DFT results

PtMoS4 (Imma)
functional: PET-MAD-S 1.6 (machine-learned potential)
lowest zone-centre optic mode frequency (negative when imaginary): -202.9 1/cm